DFT results

| Crystal | System | Functional | Remark | Binding energy (positive if bound) relative to interstitial F 5.2 Å into the amorphous Al2O3 (Fermi level at the VBM of bixbyite In2O3) [eV] |
|---|---|---|---|---|
| complex of one oxygen vacancy and one added fluorine atom near the boundary between an amorphous Al2O3 film and bixbyite-phase In2O3(001) | 1.9 angstroms inside the Al2O3 (amorphous) from interface 1 | HSE06 | one site in one model; includes a wider rearrangement of the stack; a lower structure may be missing; not checked against measurements | 1.05 |